- hexagonal S2Sc6Zn [No. 189]: OFR2 (remark: doubtful: it includes the strain energy of another functional's geometry) formation energy -0.81 eV per atom
- hexagonal Co5Ir [No. 189]: HSE06 hybrid DFT (remark: doubtful: it relaxed to a cell whose proportions differ from the given one's by over 8%) formation energy -0.04 eV per atom
- NiIrCu6 [P4/mmm]: PET-OMat-S (machine-learned potential) formation energy 0.07 eV per atom
- CoPt7 [I4/mmm]: DFT-LDA (remark: doubtful: it includes the strain energy of another functional's geometry) formation energy -0.02 eV per atom
- trigonal La2N3 [No. 164]: DFT (PBEsol) formation energy -0.43 eV per atom
- monoclinic Mo2NbSe8V [No. 10]: r2SCAN+rVV10 (remark: doubtful: it includes the strain energy of another functional's geometry) formation energy -0.56 eV per atom
- trigonal S3Se5Sn2W2 [No. 156]: r2SCAN+rVV10 formation energy -0.37 eV per atom
- Sn3SiO8 [C222]: HSE06 hybrid DFT formation energy -1.80 eV per atom
- InBiSe2 [R3m], R3m order with 55% unlike pairs: r2SCAN meta-GGA formation energy -0.38 eV per atom
- orthorhombic As4N6O [No. 58]: r2SCAN+D4 formation energy 0.42 eV per atom
- hexagonal OSc2Sn [No. 194]: DFT-LDA formation energy -2.12 eV per atom
- trigonal Al4AsNSb2 [No. 156]: r2SCAN meta-GGA formation energy -0.22 eV per atom